crystal & space group & system & theory & remark & defect formation enthalpy ΔH_f [eV] \\
\hline
Au6CuInSn8 & P-3m1, no. 164 & V_Au (q = 0) defect (next to 1 Au and 6 Sn), 48-atom cell, from the pure elements & PBEsol & doubtful & 0.89 \\